## Si4H8N2S2 in C2/c
MS-PBEl results
calculated band gap: 3.59 eV

## Hf4LiRu5 in P4/mmm
MACE-MPA-0 (machine-learned potential) results
remark: without LO-TO splitting
ω_max(Γ): 451 cm⁻¹

## Bi-IV in Cmce, -2.25% biaxial strain in the (010) plane, other dimensions held
DFT-PBEsol results
density of states N(E) averaged over approximately EF ± 0.2 eV: 0.534 states/eV per atom
strain energy: 12.66 meV per atom
mean in-plane stress σ∥ (positive = tensile): -3.162 GPa

## Pd2TeSe3 in Pc
DFT-HSE06 results
calculated band gap: 0.00 eV